Simulation summary

We ran r2SCAN on orthorhombic CsLuMnTe3 (Cmcm) and found that its density is 5.66 g/cm³, its energy above competing phases is -12 meV/atom and its cohesive energy is 3.80 eV/atom. When tetragonal V2Sb (I4/mmm) is calculated with r2SCAN, the density is 6.79 g/cm³, the energy above competing phases is 0 meV/atom, the cohesive energy is 4.24 eV/atom and the states at Fermi level is 0.38 per eV per atom. When tetragonal LuZnSi (I-4m2) is calculated with r2SCAN, the density is 8.03 g/cm³, the energy above competing phases is 50 meV/atom, the cohesive energy is 4.07 eV/atom and the states at Fermi level is 0.38 per eV per atom. When rhombohedral NiMoF6 (R-3) is calculated with r2SCAN+U, the density is 4.33 g/cm³ and the energy above competing phases is -28 meV/atom. We ran r2SCAN on trigonal Be3O(CN2)2 (P-3m1) and found that its density is 2.71 g/cm³ and its cohesive energy is 5.52 eV/atom. When tetragonal LaNiGe3 (I4mm) is calculated with r2SCAN, the density is 7.34 g/cm³, the energy above competing phases is 12 meV/atom, the cohesive energy is 4.68 eV/atom and the states at Fermi level is 0.22 per eV per atom. We ran r2SCAN on monoclinic Al2Sb4O13 (C2/m) and found that its density is 5.24 g/cm³, its energy above competing phases is 138 meV/atom and its cohesive energy is 4.70 eV/atom. We ran r2SCAN on NiTaReO6 (P42nm) and found that its density is 8.80 g/cm³, its cohesive energy is 6.23 eV/atom and its states at Fermi level is 0.067 per eV per atom. When rhombohedral K4Fe3F12 (R-3m) is calculated with r2SCAN+U, the density is 3.44 g/cm³ and the energy above competing phases is -5 meV/atom. We ran r2SCAN on HgPdF4 (I4/mcm) and found that its density is 7.69 g/cm³, its energy above competing phases is 18 meV/atom and its cohesive energy is 2.84 eV/atom. We ran r2SCAN on orthorhombic Sr2BiVO6 (Cmc2_1) and found that its density is 5.33 g/cm³, its energy above competing phases is -1 meV/atom and its cohesive energy is 5.44 eV/atom. When orthorhombic SrMnSbAs (Imm2) is calculated with r2SCAN+rVV10, the density is 5.56 g/cm³, the cohesive energy is 3.70 eV/atom and the states at Fermi level is 0.029 per eV per atom.